{"formula": "WGeO₄", "sg": "Pnna, no. 52", "case": "biaxial ε∥ = -2%, (001) plane", "xc": "hybrid DFT (HSE06)", "calculated minimum direct band gap [eV]": 1.829}
{"formula": "C₁₂H₈AgN₅O₃", "sg": "C2, no. 5", "xc": "HISS+SOC", "calculated minimum direct band gap [eV]": 4.029}
{"formula": "Cs₂NaCoC₆N₆", "sg": "Fm3̄m, no. 225", "xc": "DFT (r2SCAN)", "calculated minimum direct band gap [eV]": 4.836}
{"formula": "LuAlH₆", "sg": "R3̄m, no. 166", "xc": "HSEsol", "calculated minimum direct band gap [eV]": 3.628}
{"formula": "Hf2Ni2AlAs", "sg": "I-42d", "case": "+2% uniaxial strain along [001], other dimensions held", "xc": "hybrid DFT (HSE06)", "calculated minimum direct band gap [eV]": 0.702, "total energy per atom referenced to zero strain [meV per atom]": 4.961, "axial stress under uniaxial loading (tensile positive) [GPa]": 4.647}
{"formula": "POF", "sg": "P21", "xc": "revM06", "calculated minimum direct band gap [eV]": 7.322}
{"formula": "C14H14Cl2N2OZn", "sg": "P-1", "xc": "GW (G0W0@PBEsol)", "calculated minimum direct band gap [eV]": 3.849}
{"formula": "Mg₂CdZnO₄", "sg": "P3m1, no. 156", "case": "biaxial ε∥ = -1.2%, (0001) plane", "xc": "GW (G0W0@r2SCAN)", "calculated minimum direct band gap [eV]": 2.282}
{"formula": "InGa₅BN₇", "sg": "R3m, no. 160", "xc": "evGW0@r2SCAN", "calculated minimum direct band gap [eV]": 1.712}
{"formula": "PF₃ (phosphorus(III) fluoride)", "sg": "Ama2, no. 40", "case": "+1.5% biaxial (100) strain at constant perpendicular cell length", "xc": "GW (G0W0@r2SCAN)", "calculated minimum direct band gap [eV]": 10.65}
{"formula": "InAl3STe5", "sg": "Cm", "xc": "hybrid DFT (HSE06)", "calculated minimum direct band gap [eV]": 1.527, "directionally averaged hole effective mass (harmonic mean) [m_0]": 0.622}
{"formula": "KLiWO₄ (potassium lithium tungstate)", "sg": "I4̄, no. 82", "xc": "HSE03", "calculated minimum direct band gap [eV]": 6.158}
{"formula": "PbSnTe₂", "sg": "P1̄, no. 2", "xc": "BEEF-vdW", "calculated minimum direct band gap [eV]": 0.580}
{"formula": "Zr₂Sn₂S₅Se₃", "sg": "P3m1, no. 156", "case": "at 4 GPa", "xc": "HSE06+D3", "calculated minimum direct band gap [eV]": 1.874}
{"formula": "C₆H₃Cl₃", "sg": "C2/c, no. 15", "xc": "M06-2X", "calculated minimum direct band gap [eV]": 7.285}
{"formula": "orpiment (arsenious sulfide)", "case": "[001] axis strained uniaxially by -1.2%", "xc": "evGW0@r2SCAN", "calculated minimum direct band gap [eV]": 3.202, "experiment": "unstrained As2S3 (phase not stated): smallest direct gap 2.9 eV (single crystal, 10 K, strong direct-transition edge, optical absorption)"}